## ordered Cd₀.₂₅Hg₀.₂₅Zn₀.₅S (space group P3m1, trigonal), (112̄0)-oriented surface, slab thickness = 7.9 Å
GGA-PBEsol results
E_surf: 0.31 J/m²

## TiO₂ (space group P6₂22, hexagonal), (101̄1)-oriented surface, slab thickness = 7.8 Å
GGA-PBEsol results
E_surf: 0.28 J/m²
experiment: TiO2 (rutile, P42/mnm): mean surface energy = 2.2 J/m² (surface enthalpy)

## SrZn₂As₂ (space group P3̄m1, trigonal), (112̄0)-oriented surface, slab thickness = 6.4 Å
CHGNet 0.3.0 (machine-learned potential) results
E_surf: 0.31 J/m²

## VCoNiSi3 (space group R3m), (11-20) surface, 3.8 Å film
PET-OMat-S (machine-learned potential) results
E_surf: 1.88 J/m²

## BaNi2As2 (space group C2/m), (001) surface, 4.0 Å film
GGA-PBE results
E_surf: 0.60 J/m²

## SrCu2O3 (space group Pmmn), (100) surface, 3.9 Å film
SevenNet-l3i5 (machine-learned potential) results
E_surf: 0.79 J/m²

## PbSiC₂ (space group R3m, rhombohedral), (112̄0)-oriented surface, slab thickness = 6.8 Å
PET-MAD-S 1.6 (machine-learned potential) results
E_surf: 0.40 J/m²

## GeSiN₂O (space group P2₁, monoclinic), (1 0 0)-oriented surface, slab thickness = 19.2 Å
LDA results
remark: doubtful: it includes the strain energy of another functional's geometry
E_surf: 1.87 J/m²

## AlH₃ (space group Pnnm, orthorhombic), (0 1 0)-oriented surface, slab thickness = 7.3 Å
GGA-PBEsol results
remark: doubtful: the cells may differ in a second way, such as a distortion that only some of them made, so their differences needn't come from the stated change
E_surf: 0.27 J/m²

## ordered InP₀.₄As₀.₄Sb₀.₂ (space group I4̄m2, tetragonal), (1 0 0)-oriented surface, slab thickness = 6.5 Å
GGA-PBE results
remark: doubtful: it includes the strain energy of another functional's geometry
E_surf: 0.48 J/m²

## NiSi (space group Pmmn), (010) surface, 8.1 Å film
r²SCAN results
E_surf: 1.76 J/m²

## ordered Zr₀.₅Ti₀.₅Si₂ (space group F222, orthorhombic), (1 1 0)-oriented surface, slab thickness = 8.5 Å
GGA-PBEsol results
E_surf: 2.25 J/m²